DFT results

the gallium aluminum oxide Ga3AlO6 in #146 (uniaxially strained by +2.4% along [11-20]) was studied in DFT-PBEsol, where its strain averaged over the two transverse directions equals -0.664 %. CoPt intermetallic in #221 (at the lattice parameters of CoFe) was studied in DFT-PBEsol (remark: without LO-TO splitting), where its maximum zone-center phonon frequency (no LO-TO splitting) equals 306 cm⁻¹. Within PET-MAD-S 1.6 (machine-learned potential), Ti6CN5 in P2/m (remark: without LO-TO splitting) is found to have a maximum zone-center phonon frequency (no LO-TO splitting) of 632 cm⁻¹. Within PET-MAD-S 1.6 (machine-learned potential), the yttrium scandium indium nitride YSc2In3N6 in #12 (+1% biaxial strain parallel to (010)) is found to have an average volume per atom of 12.7 Å³/atom. Within HSE06@PBE, monoclinic indium germanate (pressurized to 15 GPa) is found to have a calculated minimum direct band gap of 4.364 eV. Experimentally, In2Ge2O7 (C2/m) at ambient pressure has a band gap of 4.43 eV. Within PBE+U, the lithium manganese vanadium oxide LiMnVO5 in #31 is found to have a lattice parameter a of 3.627 angstrom, a unit-cell parameter b of 4.610 angstrom and a length of lattice vector c of 11.66 angstrom. Within DFT (LDA), Tl4C2Ge in #160 (remark: doubtful: it includes the strain energy of another functional's geometry) is found to have a formation energy of 1.26 eV atom⁻¹. Within AM05, the strontium lead titanium oxide Sr2PbTiO6 in #123 is found to have a single-crystal elastic constant C13 of 76.58 GPa, a single-crystal elastic constant C33 of 296.3 GPa, a single-crystal elastic constant C44 of 65.83 GPa, a ν_H of 0.268, an isotropic aggregate V_P of 6.344 km/s and an aggregate shear-wave velocity V_S of 3.571 km/s.